DFT results

When Br3 Cs1 V1 (P6₃/mmc, hexagonal) is calculated with SevenNet-l3i5 (machine-learned potential) (remark: not the ground state), the lowest optical phonon frequency at Γ (imaginary shown as negative) is 20.33 cm-1. When Zr3Sn (Fm-3m) is calculated with PET-OMat-S (machine-learned potential), the lowest optical phonon frequency at Γ (imaginary shown as negative) is 122.1 cm-1. When Mo1 Si6 W2 (C2/m, monoclinic) is calculated with PET-OMat-S (machine-learned potential), the lowest optical phonon frequency at Γ (imaginary shown as negative) is 121.6 cm-1. When Ga1 Sb1 Se2 Te1 (R3m, rhombohedral) is calculated with PBE+D3(BJ), the lowest optical phonon frequency at Γ (imaginary shown as negative) is 39.59 cm-1. We ran SevenNet-0 (machine-learned potential) on CsMgBiH6 (P3m1) and found that its lowest optical phonon frequency at Γ (imaginary shown as negative) is -239.6 cm-1. When wurtzite copper(I) chloride (+3% equibiaxial strain in (0001)) is calculated with PBEsol, the lowest optical phonon frequency at Γ (imaginary shown as negative) is 29.22 cm-1. We ran PBE on Ni1 O3 Sb1 (R3, rhombohedral) and found that its lowest optical phonon frequency at Γ (imaginary shown as negative) is 111.7 cm-1. We ran PBE on ZrSi4C5 (R3m) (on the lattice of GeSi4C5) and found that its lowest optical phonon frequency at Γ (imaginary shown as negative) is 11.74 cm-1. When Au2 Hf1 S3 (Cc, monoclinic) is calculated with PET-OMat-S (machine-learned potential), the lowest optical phonon frequency at Γ (imaginary shown as negative) is 16.93 cm-1. When wurtzite indium antimonide (P6₃mc, hexagonal) (ε_[11̄00] = -1.5%, uniaxial) is calculated with r2SCAN, the lowest optical phonon frequency at Γ (imaginary shown as negative) is 31.12 cm-1. When θ-CuGa₂ (P4/mmm, tetragonal) (-2.25% equibiaxial strain in (001)) is calculated with PBEsol, the lowest optical phonon frequency at Γ (imaginary shown as negative) is 71.55 cm-1. When a sheet of MoSeTe (+1% biaxial strain in its plane) is calculated with PET-MAD-S 1.6 (machine-learned potential), the lowest optical phonon frequency at Γ (imaginary shown as negative) is 128.1 cm-1. We ran PBE on ordered SnS₀.₅Se₀.₅ (P4/mmm, tetragonal) (ε_[100] = +0.8%, uniaxial) and found that its lowest optical phonon frequency at Γ (imaginary shown as negative) is -98.15 cm-1. When C1 O1 Ti2 (R3̄m, rhombohedral) is calculated with MACE-MPA-0 (machine-learned potential), the lowest optical phonon frequency at Γ (imaginary shown as negative) is 184.5 cm-1. We ran MACE-MPA-0 (machine-learned potential) on La1 Mg2 O6 Sb1 (R3̄, rhombohedral) and found that its lowest optical phonon frequency at Γ (imaginary shown as negative) is 101.4 cm-1. We ran AM05 on L12 Cu₃Ag (Pm3̄m, cubic) (-1% equibiaxial strain in (001)) and found that its lowest optical phonon frequency at Γ (imaginary shown as negative) is 146.5 cm-1. We ran Stillinger-Weber (force field) on wurtzite cadmium telluride (+0.5% equibiaxial strain in (0001)) and found that its lowest optical phonon frequency at Γ (imaginary shown as negative) is 53.33 cm-1. When C2 Hf1 Ta1 (P4/mmm, tetragonal) is calculated with PBEsol, the lowest optical phonon frequency at Γ (imaginary shown as negative) is 162.7 cm-1. When HfSiS (P4/nmm) (on the lattice of HfSiSe) is calculated with PBE+D3(BJ), the lowest optical phonon frequency at Γ (imaginary shown as negative) is 93.63 cm-1. We ran PBEsol on Ba2 O1 S1 (R3̄m, rhombohedral) and found that its lowest optical phonon frequency at Γ (imaginary shown as negative) is 64.27 cm-1, its average high-frequency dielectric constant is 4.917 and its directionally averaged long-wavelength refractive index is 2.217. When Al2 Co4 Nb1 Ti1 (P4̄m2, tetragonal) is calculated with PET-OMat-S (machine-learned potential), the lowest optical phonon frequency at Γ (imaginary shown as negative) is 78.05 cm-1. We ran PBE on anti-CdI2-type dititanium oxide (-4.5% equibiaxial strain in (0001)) and found that its lowest optical phonon frequency at Γ (imaginary shown as negative) is 165.0 cm-1. When N1 Nb1 O1 (I4₁md, tetragonal) (pressure: 4 GPa) is calculated with PBE, the lowest optical phonon frequency at Γ (imaginary shown as negative) is 84.42 cm-1, the average high-frequency dielectric constant is 8.884 and the directionally averaged long-wavelength refractive index is 2.981. We ran PBEsol on Ag1 In1 Sn1 (F4̄3m, cubic) and found that its lowest optical phonon frequency at Γ (imaginary shown as negative) is 69.59 cm-1.